Calculated properties

Compound  Case  Functional  Remark  Relative Gibbs energy of intermediate 1 (bond intact, new group other than H2O on the metal center, 25 °C, separated reactants = 0) [kJ/mol]  Gibbs free energy of TS2 (Ga–F bond formation) relative to the separated reactants at 25 °C [kJ/mol]
the aqueous cleavage of the Ga-N bond of Ga(OH)2(H2O)-NHGa(OH)2(H2O) (a cluster model of GaN) by two HF  3 further explicit waters, etchant at 1 mol/L, its parts already together, a path on which the metal first binds the new group  ωB97M-V/C-PCM//B3LYP-D4  this method missed its lab check; includes the metal's uptake of water; the metal may hold too few waters; forms with a further bridge, which can be much lower, were left out  -43.7  -20.2